First-principles data

[r2SCAN+rVV10 and r2SCAN] Sr₂ZnBiSb (strontium zinc bismuth antimonide) (space group Cmc2₁): maximum squared thickness-shear coupling factor = 15.1 %, maximum e_31,f of a clamped film = 1.04 C m⁻², energy harvesting figure of merit in the optimum orientation = 6.0 GPa
[r2SCAN meta-GGA] Cs₃Ba₄(CO₃)₃F₅ (space group P6₃mc) (remark: has imaginary modes): clamped-ion dielectric permittivity ε(∞) = 2.54, ε_ionic = 8.00, optical index n = 1.59, birefringence = 0.021, below-gap reflectance = 0.052, electronic polarizability α_e = 35.4 Å³ per formula unit
[r2SCAN meta-GGA] D022 TaAl₃, T = 300 K (remark: metallic, and in good metals electrons carry most of the heat; the lattice part leaves out scattering by electrons, so may be too high): electron thermal conductivity k_e at 300 K (WF law) = 30 W/mK, lattice heat conductivity = 24 W/mK, κ_lat without phonon-isotope scattering = 24 W/mK, lattice thermal conductivity at a grain size of 100 nm = 15 W/mK, lattice thermal diffusivity α_L = 10 mm²/s, ρc_v = 2.32 MJ/(m³ K), heat-capacity-weighted anharmonic linewidth (% of frequency) = 0.70; vs lab value: thermal conductivity = 11.4 W/(m K)
[r2SCAN meta-GGA] SmRhGe (samarium rhodium germanide) (space group Pnma): ħω_p,a = 2.7 eV, plasma frequency along the b axis = 3.4 eV, c-axis plasma frequency = 2.9 eV
[r2SCAN+rVV10] ZnMnIn₄S₈ (zinc manganese indium sulfide) (space group Cm), T = 300 K: 50% thermal conductivity accumulation frequency = 44 cm⁻¹, 90% thermal conductivity accumulation frequency = 90 cm⁻¹
[r2SCAN meta-GGA] Co₂₁Ge₂B₆ (space group Fm-3m), T = 300 K: upper cut-off frequency enclosing 50% of the integrated spectral thermal conductivity κ(ω) for 100 nm grains = 76 cm⁻¹, upper cut-off frequency enclosing 90% of the integrated spectral thermal conductivity κ(ω) for 100 nm grains = 212 cm⁻¹
[r2SCAN meta-GGA] Ni2In-type SrF₂ (remark: has imaginary modes; without LO-TO splitting): highest optical phonon frequency at Γ = 376 cm⁻¹; vs lab value: SrF2 (fluorite, Fm-3m): highest zone-centre phonon = 383 cm⁻¹ (300 K)
[HSE06 + spin-orbit coupling] CuSbF₆ (space group Fm-3m): undoped Seebeck coefficient α at 300 K (scattering rate ∝ DOS) = -657 μV/K, undoped Seebeck coefficient α at 600 K (scattering rate ∝ DOS) = -324 μV/K, undoped Seebeck coefficient α at 900 K (scattering rate ∝ DOS) = -224 μV/K
[r2SCAN meta-GGA] Zn₂SiO₅ (space group Imm2), O 1s core electrons, reference: IrO2, in space group 136: core-level-to-VBM binding energy difference = 530.72 eV, core-level shift = 0.72 eV, initial-state component of the XPS chemical shift = -1.77 eV, core-level shift due to final-state effects = 2.49 eV
[r2SCAN meta-GGA] Ca-Pd-Ag compound Ca₂Pd₂Ag (space group Immm): u_rms(Ca) along a at 298 K = 0.116 Å, √⟨u_b²⟩ of Ca at 298 K = 0.113 Å, root-mean-square displacement of calcium along the c axis at 298 K = 0.102 Å, u_rms(Pd) along a at 298 K = 0.106 Å, √⟨u_b²⟩ of Pd at 298 K = 0.109 Å, root-mean-square displacement of palladium along the c axis at 298 K = 0.110 Å
[r2SCAN+U] Fe-langasite Ba₃Fe₃TaSi₂O₁₄: Si–O nearest-neighbor distance = 1.60 Å, Fe–O nearest-neighbor distance = 1.87 Å, Ta–O nearest-neighbor distance = 1.99 Å, Ba–O nearest-neighbor distance = 2.68 Å
[r2SCAN meta-GGA] SrNiC₂ (strontium nickel carbide) (space group Amm2): formation energy = -0.2 eV atom⁻¹